{"compound": "monoclinic hafnium oxide", "space_group": "P21/c, no. 14", "system": "Rh on the Hf site, charge +1, spin 1, about C1 symmetry, nucleus: Hf with 7 O at 2.02 to 2.30 Å, 3.45 Å from the atom with the most spin", "method": "HSE", "remark": "hardly checked against measurements for such a metal; the isotropic part lacks core polarization", "Hf-177 isotropic HFCC [MHz]": 4.12, "dipolar ¹⁷⁷Hf hyperfine coupling constant T (A∥ = a_iso + 2T) [MHz]": 0.57}
{"compound": "α-cristobalite SiO2(101) slab bearing 4.9 single silanols (≡Si-OH) per square nanometer of surface", "system": "band of the symmetric Si-N stretch of N bonded to two C and Si (mixed with the symmetric N-C stretch of CH3 bonded to N; one mode per cell) at the reacting site after the step O-SiMe3* + SiH(NMe2)3 → O-SiH(NMe2)2* + SiMe3(NMe2) (earlier: SiMe3(NMe2) binds at O-H and loses NMe2 as HNMe2), 1.6 nm² cell", "method": "GGA-PBEsol", "remark": "not checked against measurements; the product may have lower forms", "absolute IR intensity A per cell (E-field perpendicular to the surface) [km/mol]": 0.0}